First-principles data

Calculations on the Ti-Ag-Al compound Ti<sub>2</sub>AgAl in No. 139 with DFT-PBEsol yield a N(E) within ~0.2 eV of E<sub>F</sub> of 1.194 states/eV per atom, an avg. Fermi velocity v<sub>F</sub> of 3.297 10⁵ m/s, a spin polarisation near the Fermi level of -5.16 %, a maximum site-projected spin moment of 0.235 μB, an orientationally averaged unscreened plasma frequency of 4.921 eV and an ω<sub>p</sub> (basal plane) of 5.306 eV.

Calculations on half-Heusler ScNiSb in No. 216 (under uniaxial strain of +2.4% in the [001] direction) with DFT (LDA) yield a theoretical lowest direct band-gap energy E<sub>dir</sub> of 1.290 eV.

Calculations on AlBP2 in P3m1 with DFT-PBEsol yield a length of lattice vector a of 3.486 Å, a cell parameter along the c axis of 5.989 Å, a mass density of 2.628 g/cm3, a mean nearest-neighbour distance of 2.079 Å, a minimum first-shell distance around B of 1.977 Å and a maximum distance from B to its first-shell neighbors of 2.103 Å.

With DFT (LDA), we obtain for hcp hafnium in No. 194 a N(E) within ~0.2 eV of E<sub>F</sub> of 0.847 states/eV per atom and an avg. Fermi velocity v<sub>F</sub> of 3.369 10⁵ m/s.

Calculations on D022 NbPd<sub>3</sub> in No. 139 with DFT-r2SCAN yield a ΔE<sub>f</sub> of -0.4 eV atom⁻¹.

Calculations on Ba4Se3O in Pm-3m with DFT-PBE yield a B<sub>0</sub> of 39 GPa.

Calculations on D022 niobium trialuminide with DFT-r2SCAN yield a N(E) within ~0.2 eV of E<sub>F</sub> of 0.150 states/eV per atom and an avg. Fermi velocity v<sub>F</sub> of 2.958 10⁵ m/s.

Calculations on chalcopyrite lithium gallium telluride with DFT-PBEsol yield a C<sub>13</sub> of 25.87 GPa, a C<sub>33</sub> of 41.50 GPa, a C<sub>44</sub> of 18.40 GPa, a ν<sub>H</sub> of 0.315, a polycrystalline longitudinal sound velocity of 3.131 km s⁻¹ and an aggregate shear-wave velocity V<sub>S</sub> of 1.626 km s⁻¹.